crystal; system; functional; remark; result
the gas-phase reaction TiCl3(OtBu) → TiCl3(OH) + Me2C=CH2; -; PBE0-D3(BJ); not checked against measurements; "reaction enthalpy at 298 K 99.8 kJ/mol; reaction entropy at 298 K and 1 bar 185 J/(mol K)"
gas-phase reaction HfCp2Cl2 + cyclo[OSiH2OSiH2] → Hf(OSiH2OSiH2Cl)Cp2Cl; "second reactant: a molecular model of a siloxane ring of two Si; surface modeled: silica"; ωB97M-V//ωB97X-D3(BJ); not checked against measurements; "reaction enthalpy at 298 K -121.2 kJ/mol; Gibbs energy of reaction at 100 °C and 1 bar -62.7 kJ/mol; Gibbs energy of reaction at 200 °C and 1 bar -45.4 kJ/mol; Gibbs energy of reaction at 300 °C and 1 bar -28.0 kJ/mol; Gibbs energy of reaction at 400 °C and 1 bar -10.6 kJ/mol"
gas-phase reaction Si2Cl6 + NH3 → Si(SiCl3)Cl2(NH2) + HCl; -; CCSD(T)//PBE0-D3(BJ); -; reaction enthalpy at 298 K 19.1 kJ/mol
gas-phase ligand exchange Rh(C2H4)2(acac) + Al(CH3)3 → Rh(C2H4)2(CH3) + Al(acac)(CH3)2; acac: acetylacetonate; ωB97M-V//ωB97X-D3(BJ); not checked against measurements; "reaction enthalpy at 298 K -83.7 kJ/mol; Gibbs energy of reaction at 100 °C and 1 bar -87.5 kJ/mol; Gibbs energy of reaction at 200 °C and 1 bar -89.4 kJ/mol; Gibbs energy of reaction at 300 °C and 1 bar -91.5 kJ/mol; Gibbs energy of reaction at 400 °C and 1 bar -93.7 kJ/mol"
gas-phase silylation MoH2Cp2 + Si2H6 → MoH(SiH3)Cp2 + SiH4; -; PW6B95-D3(BJ)//ωB97X-D3(BJ); not checked against measurements; reaction enthalpy at 298 K -44.3 kJ/mol
gas-phase reaction BiH2(SH) → BiH + H2S; -; PBE0-D3(BJ); "not checked against measurements; spin-orbit coupling is treated only roughly"; "reaction enthalpy at 298 K 57.8 kJ/mol; reaction entropy at 298 K and 1 bar 117 J/(mol K)"
the gas-phase oxidative addition Ni(CO)3 + SiH4 → NiH(SiH3)(CO)3; -; PW6B95-D3(BJ)//ωB97X-D3(BJ); "the same calculation in ωB97M-V missed its lab check on transition metals' reaction enthalpies; a species has a lower, rearranged form"; reaction enthalpy at 298 K 33.1 kJ/mol
gas-phase reaction vtms → Si(CH2)(CH3)2 + C2H4; vtms: vinyltrimethylsilane, SiC5H12; RPBE//PBE0-D3(BJ); not checked against measurements; reaction enthalpy at 298 K 180.9 kJ/mol
gas-phase oxidative addition Pt(CH3)2(cod) + NH3 → PtH(CH3)2(NH2)(cod); cod: 1,5-cyclooctadiene; r2SCAN-D4//ωB97X-D3(BJ); "the same calculation in ωB97M-V missed its lab check on transition metals' reaction enthalpies; the path may end in a higher isomer of the product"; reaction enthalpy at 298 K 117.3 kJ/mol
gas-phase reaction SiI3N(C(CH3)(NCH3))(CH3) → SiI3NHCH3 + CH3NCCH2; -; ωB97M(2)//PBE0-D3(BJ); not checked against measurements; reaction enthalpy at 298 K 166.3 kJ/mol
gas-phase reaction BCl2(NMe2) → BHCl2 + MeN=CH2; -; ωB97M-V//PBE0-D3(BJ); not checked against measurements; "reaction enthalpy at 298 K 230.9 kJ/mol; Gibbs energy of reaction at 298 K and 1 bar 179 kJ/mol; Gibbs energy of reaction at 500 K and 1 bar 143 kJ/mol; Gibbs energy of reaction at 700 K and 1 bar 108 kJ/mol"
gas-phase reaction Mn(MeCp)(CO)3 + NH3 → Mn(NH2)(CO)3 + MeCpH; -; ωB97M-V//PBE0-D3(BJ); not checked against measurements; "reaction enthalpy at 298 K 243.1 kJ/mol; Gibbs energy of reaction at 298 K and 1 bar 227 kJ/mol; Gibbs energy of reaction at 500 K and 1 bar 216 kJ/mol; Gibbs energy of reaction at 700 K and 1 bar 203 kJ/mol"